Rb₂GeSe₃ (No. 12), (11-1) slab by r2SCAN+rVV10 → ionization energy 4.62 eV
Ca₅Sn₂As₆ (No. 55), (100) slab by r2SCAN meta-GGA → ionization energy 3.36 eV
ZnWN2 (P63/mmc), (0001) surface by r2SCAN meta-GGA → ionization energy 4.38 eV
RaIn₂P₂ (No. 194), (10-10) slab by r2SCAN meta-GGA → ionization energy 2.96 eV